Computed values

tetragonal YRu2P2(100) surface (I4/mmm), film thickness 6.0 Å by AM05 → work function Φ 3.9 eV
orthorhombic AuIn4(110) surface (Ccce), film thickness 11.3 Å by r²SCAN → work function Φ 4.2 eV
LaCoSi, slab cut parallel to the (100) plane, ≈8-Å-thick layer with the outermost Si substituted by Ga, indices in the ordered crystal's lattice basis by HSE06 (remark: doubtful: this k-mesh is coarse for a metal) → work function Φ 3.2 eV
orthorhombic IrNiSi2(010) surface (Pmc21), film thickness 6.0 Å by LDA → work function Φ 4.8 eV
trigonal Pt2NiCuAl5(11-20) surface (P3m1), film thickness 8.1 Å by PBEsol → work function Φ 4.6 eV
Li2AgSn2, slab cut parallel to the (001) plane, thickness ≈ 10 Å, indices referred to the ordered cell by LDA → work function Φ 4.1 eV
ScInN2 (C2/m), (010) surface, 4.8 Å film by r²SCAN → work function Φ 4.1 eV
orthorhombic MgZn(100) surface (Pmmn), film thickness 6.2 Å by PBE → work function Φ 3.3 eV
RuO2 (Pa-3), (110) surface, 5.1 Å film by PBE → work function Φ 4.8 eV [experimental value: RuO2 (P42/mnm): work function 4.9 eV]
hexagonal NbSSe (P63mc), nanosheet, 3L by LDA (remark: doubtful) → work function Φ 6.1 eV
monoclinic AlVSe2S2 (Pm), nanosheet, 2L by PBE+D3(BJ) (remark: doubtful) → work function Φ 5.6 eV
monoclinic Co3Ni2Si10(100) surface (C2/m), film thickness 10.9 Å by PBEsol → work function Φ 5.0 eV
NbWS4, niobium-site vanadium in a sheet, sublattice concentration 1/6 by PBE → work function Φ 5.9 eV
orthorhombic TiPdSi2(100) surface (Pmn21), film thickness 5.9 Å by PBEsol → work function Φ 4.6 eV
orthorhombic TaNbN2(100) surface (Amm2), film thickness 7.4 Å by SCAN → work function Φ 4.4 eV
gold, slab cut parallel to the (110) plane, ~13 Å thick by r²SCAN → work function Φ 5.0 eV
Ba2LiOsO6 (Fm-3m), (110) surface, 11.4 Å film by PBEsol → work function Φ 4.2 eV
CaLi2, slab cut parallel to the (10-10) plane, ~11 Å thick by HSE06 (remark: doubtful: this k-mesh is coarse for a metal) → work function Φ 2.9 eV
trigonal Re2Cr(0001) surface (P-3m1), film thickness 19.7 Å by PBE (remark: doubtful) → work function Φ 5.0 eV
orthorhombic NbWTi2O8(001) surface (Immm), film thickness 10.2 Å by PBEsol → work function Φ 4.3 eV
trigonal CoAl2(11-20) surface (P-3m1), film thickness 4.1 Å by BLYP → work function Φ 3.5 eV
θ-Al2Cu (I4/mcm), (101) surface, 5.7 Å film by PBE → work function Φ 4.4 eV
tetragonal Ta2V(110) surface (I4/mmm), film thickness 6.7 Å by PBEsol → work function Φ 4.8 eV
orthorhombic FePdNi(010) surface (Imm2), film thickness 3.5 Å by PBEsol → work function Φ 4.7 eV
ZrTiTe2Se2, nanosheet by r2SCAN+SOC → work function Φ 5.1 eV
hexagonal RuIr(11-20) surface (P-6m2), film thickness 8.1 Å by PW91 → work function Φ 4.5 eV
hexagonal Sr2PtAgAs2(11-20) surface (P-6m2), film thickness 8.7 Å by PBEsol → work function Φ 3.8 eV
SrNi2Ge2 (I4/mmm), (101) surface, 7.7 Å film by r2SCAN+rVV10 → work function Φ 4.4 eV
orthorhombic CaHfPt2(010) surface (Amm2), film thickness 5.1 Å by PBEsol → work function Φ 3.3 eV
orthorhombic palladium monosilicide(001) surface (Pmmn), film thickness 20.0 Å by LDA+SOC → work function Φ 4.4 eV
tetragonal BaAl4(100) surface (I4/mmm), film thickness 9.1 Å by r²SCAN → work function Φ 3.5 eV
NiB (Cmcm), (001) surface, 4.5 Å film by PBEsol → work function Φ 5.4 eV